Within PBEsol ΔSCF on r2SCAN+rVV10 geometries, a surface O atom (bonded to Si, and to Si of the adsorbate; 0.3 Å below the adsorbate-free surface's top heavy atom) beside the adsorbed product of the step O-SiHMe(OEt)* + O3 → O-SiH(OEt)(OOOMe)* (earlier: SiHMe(OEt)2 binds at O-H and loses OEt as EtOH) on hydroxylated α-cristobalite SiO2(101) (single silanols, 4.9 OH/nm²) (adsorbed at an areal density of 0.61/nm²) (remark: its lab check passed, but had no case like this; the product may have lower forms) is found to have an O 1s binding energy (referenced to the vacuum level of the adsorbate-free surface, calibrated to one measured line) of 537.97 eV and a XPS chemical shift of O 1s from the substrate component of 0.03 eV.